DFT results

DFT-PBE gives Zn3CdSTe3 [#6] ((001)-plane biaxial strain: -1%) a strain energy E_s of 1.423 meV/atom and a mean biaxial stress (tension positive) of -0.721 GPa.

DFT (LDA) predicts that CaCu5-type Cu5Y (-1.5% equibiaxial strain in (0001), other strain components zero) has a strain energy E_s of 6.180 meV/atom and a mean biaxial stress (tension positive) of -4.866 GPa.

hybrid DFT (HSE06) predicts that a two-dimensional structure of SnGeBi4Te8 (remark: doubtful) has an electron affinity χ of 5.04 eV.

DFT-PBE gives Mn3Zn2Ga [P4/mmm] a cell volume per atom of 13.5 Å³ per atom.